Computed values

MoCl5 adsorbed on a full inhibitor layer of acetylacetone (enol) (bound by Hacac → C5H7O2* + ½ H2; 2.7 per nm²) on bare W(110) (1.48 nm² cell, gas at 10 Pa) was studied in transition-state theory on rev-vdW-DF2//r2SCAN+rVV10 (remark: not checked against measurements; the inhibitors move aside, over an unknown barrier; with estimated vibrations), where its common logarithm of the fraction of sites occupied by the intact molecule at equilibrium at 400 °C, disregarding reactions equals -6.3.
Within transition-state theory on rev-vdW-DF2//r2SCAN+rVV10, bis(ethylcyclopentadienyl)ruthenium adsorbed on a full inhibitor layer of tris(dimethylamino)(methyl)silane (bound by SiMe(NMe2)3 + H* → SiC5H15N2* + C2H7N; 1.4 per nm²) on amorphous SiO₂ with 4.1 OH/nm² (in-plane cell area 1.45 nm², pressure of the gas 10 Pa) (remark: not checked against measurements; one patch of a glass that a learned potential made; the slab has a lower form; with estimated vibrations) is found to have a common logarithm of the fraction of sites occupied by the intact molecule at equilibrium at 250 °C, disregarding reactions of -7.4.
Bis(ethylcyclopentadienyl)ruthenium adsorbed on a full inhibitor layer of methanethiol (bound by MeSH → CH3S* + ½ H2; 6.3 per nm²), less one molecule per cell, on pristine Ru(0001) (in-plane cell area 1.57 nm², pressure of the gas 10 Pa) was studied in transition-state theory on rev-vdW-DF2//r2SCAN+rVV10 (remark: not checked against measurements; with estimated vibrations), where its common logarithm of the fraction of sites occupied by the intact molecule at equilibrium at 250 °C, disregarding reactions equals -8.7.
Within transition-state theory on HSE06-D3(BJ)//r2SCAN+rVV10, (1-ethyl-1,4-cyclohexadiene)(ethylbenzene)ruthenium adsorbed on a full inhibitor layer of acetylacetone (enol) (bound by Hacac + NH2* → C5H7O2* + NH3; 3.4 per nm²), less one molecule per cell, on amorphous Si₃N₄ with surface densities of 4.3 NH₂ and 4.3 NH per nm² (in-plane cell area 1.16 nm², pressure of the gas 10 Pa) (remark: not checked against measurements; one patch of a glass that a learned potential made; the slab has a lower form; with estimated vibrations) is found to have a common logarithm of the fraction of sites occupied by the intact molecule at equilibrium at 250 °C, disregarding reactions of -8.0.
Within transition-state theory on r2SCAN+rVV10, (dimethylamino)trimethylsilane adsorbed on amorphous Ta2O5 with 4.7 OH per nm² (1.27 nm² cell, gas at 10 Pa) (remark: not checked against measurements; one patch of a glass that a learned potential made; the slab has a lower form) is found to have a common logarithm of the fraction of sites occupied by the intact molecule at equilibrium at 250 °C, disregarding reactions of -4.2.
H2 adsorbed on a full inhibitor layer of butanethiol (bound by BuSH + OH* → C4H9S* + H2O; 3.3 per nm²) on amorphous HfO2 with 6.7 OH per nm² (1.19 nm² cell, gas at 10 Pa) was studied in transition-state theory on r2SCAN+rVV10 (remark: this method missed its lab check on layers' densities and losses; one patch of a glass that a learned potential made), where its common logarithm of the fraction of sites occupied by the intact molecule at equilibrium at 250 °C, disregarding reactions equals -8.2.
(cyclopentadienyl)tris(dimethylamido)hafnium adsorbed on a full inhibitor layer of butanethiol (bound by BuSH → C4H9S* + ½ H2; 6.1 per nm²), less one molecule per cell, on pristine Cu(111) (in-plane cell area 1.48 nm², pressure of the gas 10 Pa) was studied in transition-state theory on optB88-vdW//r2SCAN+rVV10 (remark: not checked against measurements; with estimated vibrations), where its common logarithm of the fraction of sites occupied by the intact molecule at equilibrium at 250 °C, disregarding reactions equals -6.4.
MoCl5 adsorbed on a full inhibitor layer of butyl(dimethylamino)dimethylsilane (bound by SiMe2(nBu)(NMe2) + H* → SiC6H15* + C2H7N; 2.7 per nm²), less one molecule per cell, on amorphous Al₂O₃ with 7.2 OH/nm² (in-plane cell area 1.11 nm², pressure of the gas 10 Pa) was studied in transition-state theory on rev-vdW-DF2//r2SCAN+rVV10 (remark: not checked against measurements; one patch of a glass that a learned potential made; the reference layer relaxed to a lower form; the slab has a lower form; with estimated vibrations), where its common logarithm of the fraction of sites occupied by the intact molecule at equilibrium at 400 °C, disregarding reactions equals -7.2.
SiCl4 adsorbed on Si(100)-2×1:H, with a single H on every dimer atom (in-plane cell area 1.18 nm², pressure of the gas 10 Pa) was studied in transition-state theory on HSE06-D3(BJ)//r2SCAN+rVV10 (remark: not checked against measurements), where its common logarithm of the fraction of sites occupied by the intact molecule at equilibrium at 250 °C, disregarding reactions equals -8.1.
Within transition-state theory on optB88-vdW//r2SCAN+rVV10, MoO2Cl2 adsorbed on a full inhibitor layer of ethanol (bound by EtOH → C2H5O* + ½ H2; 5.9 per nm²), less one molecule per cell, on pristine Mo(110) (in-plane cell area 1.54 nm², pressure of the gas 10 Pa) (remark: not checked against measurements; the reference layer relaxed to a lower form; with estimated vibrations) is found to have a common logarithm of the fraction of sites occupied by the intact molecule at equilibrium at 400 °C, disregarding reactions of 0.0.